DFT results

| compound | symmetry | case | functional | remark | result |
|---|---|---|---|---|---|
| Cu2ZnSiSSe3 | Cm | (010) surface, 3.8 Å thin film | LDA | - | electron affinity χ 3.7 eV |
| BaMnP2S8 | P-3 | - | r2SCAN | - | computed largest spacing between adjacent energy levels near the Fermi level 0.479 eV; computed highest occupied to lowest unoccupied eigenvalue gap 0.479 eV |
| MoCu4 | I4/mmm | (110) surface, 3.6 Å film | r²SCAN+SOC | - | WF 4.5 eV |
| RuPt | P4/mmm | - | vdW-DF-cx | - | V/N 14 Å³ per atom |
| Zr6AlGaP | P-6 | - | LAK | doubtful: it includes the strain energy of another functional's geometry | heat of formation -0.7 eV atom⁻¹ |
| ordered In0.8Al0.2N | Cm | neutral nitrogen vacancy defect (VN) (site 5 of 5), 30-atom supercell, elemental reference states | PET-OMAD-S (machine-learned potential) | - | ΔEf 1.7 eV |
| Rb5NaO2Te | P4/mmm | chlorine atom occupying a tellurium lattice site (ClTe), substituted fraction x = 1/4 | r²SCAN+D3(BJ) | doubtful: the moment doesn't fit the electron count, so bands are partly filled on this k-mesh | net spin magnetization integrated over the cell 0.750 μ_B; highest spin magnetic moment among all atomic sites 0.012 μ_B |
| Mn2ZnGa | Fm-3m | - | r2SCAN | - | length of lattice vector a 6.100 Å; density 7.168 g/cm³; nearest-neighbor distance averaged over all atoms 2.642 Å; minimum distance between any two atoms 2.642 Å |